- chrysoberyl-type BeCr₂O₄: HSE06 calculated band gap 4.58 eV